DFT results

Tl2PtCl4 (P4/mmm) was studied in DFT (r2SCAN), where its ρ_calc equals 5.74 g/cm3, its energy relative to the most stable decomposition products equals 5 meV per atom and its cohesive energy equals 3.12 eV atom⁻¹.
Within DFT (r2SCAN), Heusler Cu₂MnSn is found to have a ρ_calc of 8.38 g/cm3, an energy relative to the most stable decomposition products of 71 meV per atom, a cohesive energy of 3.56 eV atom⁻¹ and a density of states at the Fermi level of 0.25 per eV per atom.
NaGd₂BS₅ (#140) was studied in DFT (PBE), where its ρ_calc equals 4.68 g/cm3, its energy relative to the most stable decomposition products equals 117 meV per atom and its cohesive energy equals 4.74 eV atom⁻¹.
V₅S₄ (#87) was studied in DFT (PBE), where its ρ_calc equals 4.99 g/cm3, its energy relative to the most stable decomposition products equals -44 meV per atom, its cohesive energy equals 5.28 eV atom⁻¹ and its density of states at the Fermi level equals 0.65 per eV per atom.
Within r2SCAN+rVV10, PdTeS (#4) is found to have a ρ_calc of 6.29 g/cm3 and a cohesive energy of 3.64 eV atom⁻¹.
Sr₄Fe₄O₁₁ (#139) was studied in r2SCAN+U, where its ρ_calc equals 5.36 g/cm3 and its energy relative to the most stable decomposition products equals 8 meV per atom.
epsilon-Ag₂V₄O₁₁ (#12) was studied in r2SCAN+rVV10, where its ρ_calc equals 4.98 g/cm3, its energy relative to the most stable decomposition products equals -1 meV per atom and its cohesive energy equals 5.53 eV atom⁻¹.
Within DFT (r2SCAN), TlFe2S3 (Cmcm) is found to have a ρ_calc of 5.02 g/cm3 and an energy relative to the most stable decomposition products of -21 meV per atom. Experiment gives TlFe2S3 (picotpaulite) a density of 5.23 g/cm³.
NaMgBi (#129) was studied in DFT (PBE), where its ρ_calc equals 4.80 g/cm3, its energy relative to the most stable decomposition products equals -117 meV per atom and its cohesive energy equals 2.12 eV atom⁻¹.
PbF₃ (#148) was studied in DFT (PBE), where its ρ_calc equals 4.87 g/cm3, its energy relative to the most stable decomposition products equals -56 meV per atom and its cohesive energy equals 3.72 eV atom⁻¹.
Within DFT (r2SCAN), K₂CoO₃ (#63) is found to have a ρ_calc of 2.86 g/cm3, an energy relative to the most stable decomposition products of 31 meV per atom and a cohesive energy of 3.96 eV atom⁻¹.
Rb₂BaW₂O₈ (#166) was studied in DFT (r2SCAN), where its ρ_calc equals 5.59 g/cm3, its energy relative to the most stable decomposition products equals -1 meV per atom and its cohesive energy equals 5.85 eV atom⁻¹.
La₂NiCoO₆ (#14) was studied in DFT (r2SCAN), where its ρ_calc equals 7.29 g/cm3, its energy relative to the most stable decomposition products equals 10 meV per atom, its cohesive energy equals 5.95 eV atom⁻¹ and its density of states at the Fermi level equals 0.11 per eV per atom.
Within DFT (r2SCAN), PtAuF₆ (#2) is found to have a ρ_calc of 7.54 g/cm3, an energy relative to the most stable decomposition products of 8 meV per atom and a cohesive energy of 3.10 eV atom⁻¹.
Within DFT (r2SCAN), Ra₅SbSe₄ (#12) is found to have a ρ_calc of 6.34 g/cm3, an energy relative to the most stable decomposition products of 36 meV per atom, a cohesive energy of 3.98 eV atom⁻¹ and a density of states at the Fermi level of 0.00 per eV per atom.
Within DFT (PBE), LaIr₂Si (#141) is found to have a ρ_calc of 11.92 g/cm3, an energy relative to the most stable decomposition products of -65 meV per atom, a cohesive energy of 6.84 eV atom⁻¹ and a density of states at the Fermi level of 0.36 per eV per atom.
Within DFT (r2SCAN), KPtF6 (R-3) is found to have a ρ_calc of 5.01 g/cm3, an energy relative to the most stable decomposition products of -55 meV per atom, a cohesive energy of 3.41 eV atom⁻¹ and a density of states at the Fermi level of 0.75 per eV per atom.
B₂O₃ (#176) was studied in r2SCAN+rVV10, where its ρ_calc equals 2.10 g/cm3 and its cohesive energy equals 6.76 eV atom⁻¹. Experiment gives B2O3 (amorphous, vitreous) a density of 1.8766 g/cm³ (273 K). Experiment gives B2O3 (phase not stated) a cohesive energy of 6.467 eV per atom (heats of formation).
Within r2SCAN+rVV10, Si2O3(OH)2·2H2O (Cc) is found to have a ρ_calc of 1.61 g/cm3 and a cohesive energy of 4.74 eV atom⁻¹.
YCl (R-3m) was studied in DFT (PBE), where its ρ_calc equals 3.31 g/cm3, its energy relative to the most stable decomposition products equals 48 meV per atom, its cohesive energy equals 4.35 eV atom⁻¹ and its density of states at the Fermi level equals 0.83 per eV per atom.
Within DFT (r2SCAN), K₂RuH₆ (#225) is found to have a ρ_calc of 2.17 g/cm3, an energy relative to the most stable decomposition products of 245 meV per atom and a cohesive energy of 2.47 eV atom⁻¹.
AgCr(SO₄)₂ (#12) was studied in r2SCAN+U, where its ρ_calc equals 3.91 g/cm3.
K5V10O4F17 (P1) was studied in r2SCAN+U, where its ρ_calc equals 3.73 g/cm3 and its energy relative to the most stable decomposition products equals 56 meV per atom.
ThSn₂S₄ (#122) was studied in r2SCAN+rVV10, where its ρ_calc equals 6.14 g/cm3, its energy relative to the most stable decomposition products equals 138 meV per atom and its cohesive energy equals 4.81 eV atom⁻¹.